Compound	Space group	System	Method	Remark	Result
Al2 Ga1 Mn1	P4₂/mnm, No. 136	-	r2SCAN	-	rigidity modulus 70 GPa; tensile modulus 168 GPa
Mo4 Ta3 W2	P-3m1, No. 164	-	r2SCAN+rVV10	-	magnetization M 0.00 μB per atom
(210)-oriented Ca1 Zn11 surface	I4₁/amd, No. 141	-	r2SCAN	on (210), C next to Zn, O to Ca and Zn	CO₂ dissociation barrier starting from the gas-phase molecule at the r2SCAN level 0.065 eV; ΔE‡_diss(CO₂*, r²SCAN) 0.63 eV; r2SCAN saddle-point energy for CO₂ dissociation 0.07 eV; E_ads(dissociated CO₂, adjacent fragments, r2SCAN) -0.41 eV
(0001)-oriented Ag3 Pr1 Te3 surface	R-3, No. 148	-	r2SCAN	-	surface energy per unit area 0.33 J/m2
Lu1 Mo1 O4	P2/c, No. 13	-	r2SCAN+rVV10	-	ΔE_f -2.94 eV atom⁻¹
ordered Zr₀.₅Ti₂.₅N₂	C2/m, No. 12	hydrogen interstitial	r2SCAN	-	interstitial hydrogen binding energy 0.70 eV; effective volume of one added hydrogen atom -0.1 Å³; total magnetic moment of the cell with one extra H atom relative to the pristine cell 0.00 Bohr magnetons
Al1 Ge1 Li1 Se4	I-4, No. 82	-	r2SCAN+rVV10	-	rigidity modulus 18 GPa; tensile modulus 46 GPa
Ru7B3	P63mc	temperature: 1600	PET-MAD, by classical dynamics	-	average linear CTE (300–1600 K, MD with a universal MLIP) 9.5 ppm/K